Computed values

## beta-Ga<sub>2</sub>O<sub>3</sub>, vacancy–F defect pair (V<sub>Ga</sub>–F<sub>O</sub>), Ga site: 4-fold O coordination, mean distance 1.84 Å, O site: 3-fold Ga coordination, mean distance 1.91 Å, net moment 1 μB (q = -1) and 0 μB (q = -2), metastable geometry for q = -2
DD-r2SCAN + one-dimensional multiphonon theory with HSE06 coupling results
remark: the host also self-traps holes; from an extrapolated curve; other routes probably dominate; such values missed their lab check badly, and real capture can be far faster
hole capture cross-section σ<sub>p</sub> at 300 K via direct multiphonon emission, defect charge q = -2 before capture: 1.7e-20 cm²